Simulation summary

With HSE06, we obtain for Ti2ZrSc4O12 (#148) (remark: doubtful: it includes the strain energy of another functional's geometry) a mixing energy relative to Sc4Ti3O12 and Sc4Zr3O12 in the R-3 structure of -6.518 meV per atom.